{"formula": "KMg₂Bi₂", "sg": "I4/mmm", "xc": "r2SCAN+rVV10", "formation energy per atom [eV per atom]": -0.45}
{"formula": "GeSiB₅", "sg": "C2", "xc": "r2SCAN+rVV10", "formation energy per atom [eV per atom]": 0.09}
{"formula": "Hg2Ni3TeO8", "sg": "R-3m", "xc": "r2SCAN+U", "formation energy per atom [eV per atom]": -1.01}
{"formula": "CaTiGeO₅", "sg": "C2/c", "xc": "HSE06+D3", "formation energy per atom [eV per atom]": -2.78}
{"formula": "Rb₄Re₂O₉", "sg": "P2₁", "xc": "r2SCAN0", "formation energy per atom [eV per atom]": -1.87}
{"formula": "PdAu3Be4", "sg": "Im-3m", "xc": "r²SCAN", "formation energy per atom [eV per atom]": -0.22}
{"formula": "SrNiH₃", "sg": "Pm3̄m", "xc": "r²SCAN", "formation energy per atom [eV per atom]": -0.46}
{"formula": "Sr4TiNb3O12", "sg": "P4/mmm", "xc": "r²SCAN", "formation energy per atom [eV per atom]": -3.19}